First-principles data

The reaction [C2H3O2]* + Hf(OtBu)4 → OtBu* + [C2H3O2]Hf(OtBu)3 (Hf(OtBu)4 = tetrakis(tert-butoxo)hafnium) at a full inhibitor layer of acetic acid (bound by AcOH + OH* → C2H3O2* + H2O; 3.4 per nm²) on amorphous SiO2 with 4.1 OH per nm² (1.45 nm² cell, gas at 10 Pa) was studied in transition-state theory on HSE06-D3(BJ)//r2SCAN+rVV10 (remark: not checked against measurements; an unconfirmed saddle; one patch of a glass that a learned potential made; the slab has a lower form; with estimated vibrations), where its log10 of the forward rate constant from the adsorbed state (s⁻¹) at 250 °C equals 0.0. Within transition-state theory on optB88-vdW//r2SCAN+rVV10, the reaction Ru(dmbd)(CO)3 → Ru(CO)3* + dmbd* (Ru(dmbd)(CO)3 = tricarbonyl(2,3-dimethylbutadiene)ruthenium) at a full inhibitor layer of butanethiol (bound by BuSH → C4H9S* + ½ H2; 5.6 per nm²), less one molecule per cell, on bare TiN(100) (1.78 nm² cell, gas at 10 Pa) (remark: not checked against measurements; from a constrained structure, not a true saddle; its electronic state is in doubt; the inhibitors move aside, over an unknown barrier; the reference layer relaxed to a lower form; with estimated vibrations) is found to have a log10 of the forward rate constant from the adsorbed state (s⁻¹) at 250 °C of -35.2. Within transition-state theory on ωB97M-V//r2SCAN+rVV10, the reaction [C2H3O2]* + HfI4 → I* + [C2H3O2]HfI3 at a full inhibitor layer of acetic acid (bound by AcOH + NH2* → C2H3O2* + NH3; 4.3 per nm²) on amorphous Si3N4 film surface with NH2 and NH site densities of 4.3 and 4.3 nm⁻², respectively (lateral cell area 1.16 nm², under 10 Pa of gas) (remark: not checked against measurements; its edge-sharing tetrahedra may be unusually reactive; one patch of a glass that a learned potential made; the slab has a lower form; with estimated vibrations) is found to have a log10 of the forward rate constant from the adsorbed state (s⁻¹) at 250 °C of -15.5. Within transition-state theory on rev-vdW-DF2//r2SCAN+rVV10, the reaction O-H* + RuO4 → O* and (RuO4·H)* on Cu2O(100) with 5.6 bridging OH per nm² (a model of copper's native oxide) (1.43 nm² cell, gas at 10 Pa) (remark: this method missed its lab check on sticking probabilities; an electron probably moves on adsorption; its electronic state is in doubt) is found to have a log10 of the forward rate constant from the adsorbed state (s⁻¹) at 250 °C of 6.5.